First-principles data

Within r2SCAN meta-GGA, BaCaS₃Sr (C2/m) is found to have a volume of 28 Å³/atom. Within SCAN, Al₃BSb₄ (P-4m2) is found to have a hole mass (harmonic mean over directions) of 0.165 m_e. Within HSE06 hybrid DFT, Co₂CuTa₂V (C2/m) (remark: without LO-TO splitting) is found to have a highest zone-center phonon frequency of 355 cm-1. Within LDA+U, GaLa₃O (Pm-3m) is found to have a volume of 23 Å³/atom. Within r2SCAN meta-GGA, Mo3Rh2Co (P-6m2) is found to have a density of states within about 0.2 eV of the Fermi level of 0.952 states/eV per atom, a spin polarisation near the Fermi level of -4.48 % and a largest spin moment on one atom of 1.288 μB. Within GW (G₀W₀@HSE06), TiAs2O6F2 (P-3) is found to have a computed band gap of 6.5 eV. Mg₃ScY₂ (P4/mmm) was studied in PET-OMAD-S (machine-learned potential), where its formation energy equals -0.1 eV/atom. Within optB86b-vdW, Al₄Cu₅In (P4/mmm) is found to have a density of states within about 0.2 eV of the Fermi level of 0.283 states/eV per atom. Al₂CaNi₃ (P6/mmm) (at 8 GPa) was studied in LAK, where its volume equals 14 Å³/atom. Au₂CuInSn₂ (R3m) was studied in DFT (PBEsol), where its lowest optical phonon at the zone centre (negative if imaginary) equals 16.30 cm⁻¹. Within HSE06 hybrid DFT, N₂VY (P6₃/mmc) is found to have a computed smallest direct gap of 0.620 eV, a shear modulus (Hill average) of 155.6 GPa, a Young's modulus (Hill average) of 383.5 GPa, an elastic constant C11 of 417.0 GPa, an elastic constant C12 of 140.0 GPa and an elastic constant C13 of 115.4 GPa. Within PET-OMat-S (machine-learned potential), Cu₃Rh₆SiSn₂ (Immm) is found to have a volume of 14 Å³/atom. Within TM, CoNbSi₂Ti (I-4m2) is found to have a net magnetic moment of 0.4 μB/atom. Within r2SCAN meta-GGA, AgAuC₂Ir₂Lu₄ (I4/mmm) (+3.38% shear strain between [100] and [001]) is found to have a lowest optical phonon at the zone centre (negative if imaginary) of -29.35 cm⁻¹. Ge₂S₂SeSn₂Te (Pm) was studied in vdW-DF3-opt1, where its formation energy equals -0.3 eV/atom. CdMg₃Zn (Imm2) (at 0.5 GPa) was studied in HSE06 hybrid DFT, where its volume equals 21 Å³/atom. CaMgAl (Imma) was studied in DFT (PBEsol), where its bulk modulus equals 43 GPa. Within SevenNet-0 (machine-learned potential), PdPtRu₂ (P4/mmm) is found to have a shear modulus (Hill average) of 31.05 GPa, a Young's modulus (Hill average) of 89.48 GPa, an elastic constant C11 of 286.8 GPa, an elastic constant C12 of 268.6 GPa, an elastic constant C13 of 220.4 GPa and an elastic constant C33 of 285.6 GPa. Within r2SCAN meta-GGA, Mo₂W (Fd-3m) (on the lattice of WCr2) is found to have a lowest optical phonon at the zone centre (negative if imaginary) of 135.0 cm⁻¹. Li2LuBiTe4 (P2/m) was studied in PET-MAD-S 1.6 (machine-learned potential), where its volume equals 29 Å³/atom. AlAs₂Ga₃Sb₂ (P3m1) (-3% biaxial strain in the (11-20) plane, other dimensions held) was studied in DFT (PBEsol), where its energy relative to the unstrained cell equals 21.92 meV/atom and its mean in-plane stress, positive in tension equals -4.896 GPa. Cu2B2STe3 (C2) was studied in r2SCAN meta-GGA, where its volume equals 20 Å³/atom. Ag₂BaGa (R-3m) was studied in MS-B86bl, where its density of states within about 0.2 eV of the Fermi level equals 0.523 states/eV per atom and its mean Fermi velocity equals 5.964 10⁵ m/s. GaPSc₂ (Cmcm) (-0.5% biaxial strain in the (001) plane) was studied in r2SCAN meta-GGA (remark: without LO-TO splitting), where its highest zone-center phonon frequency equals 374 cm-1. Within r2SCAN+D3(BJ), AgBr₅Li₄ (R3m) (remark: doubtful: it includes the strain energy of another functional's geometry) is found to have a formation energy of -1.6 eV/atom. MgNi2Cu3 (P6/mmm) was studied in EAM (force field), where its bulk modulus equals 134 GPa. BiO₃Sc (Cc) (+3% biaxial strain in the (001) plane, other dimensions held) was studied in r2SCAN meta-GGA, where its computed smallest direct gap equals 3.554 eV. Within SCAN+rVV10, AuO₂Sc (R-3m) is found to have a volume of 14 Å³/atom. Within r2SCAN meta-GGA, Ag₂MgSi₂Sr (P-3m1) is found to have a phonon-limited resistivity at 300 K of 22 μΩ cm. Within vdW-DF, Au₃Ga₂Zn (P4/mmm) is found to have a density of states within about 0.2 eV of the Fermi level of 0.259 states/eV per atom. AgHgPSe₄ (Pc) was studied in DFT (PBEsol), where its volume equals 24 Å³/atom. Within SCAN+rVV10, Ge₂MoSi₂Zr₃ (Pmm2) is found to have a density of states within about 0.2 eV of the Fermi level of 0.514 states/eV per atom.